Calculated properties

| compound | space group | system | theory | remark | result |
|---|---|---|---|---|---|
| MnBi2Te4 | R-3m | +4.5% uniaxial strain along [11-20], other dimensions held | PET-OMat-S+D3(BJ) (machine-learned potential) | not the ground state | total energy per atom referenced to zero strain 12.00 meV atom⁻¹; σ (uniaxial, tension positive) 2.643 GPa |
| Mn2FePt9 | P4/mmm | - | SevenNet-0 (machine-learned potential) | without LO-TO splitting | highest phonon wavenumber at q = 0 (without LO–TO splitting) 180 1/cm |
| sodium copper vanadium oxide Na4CuVO5 | #63 | - | PBE+U | - | largest atomic spin magnetic moment 1.010 μ_B |
| Hf2SSe3 | - | sheet | DFT (r2SCAN) | - | ionisation energy 6.03 eV |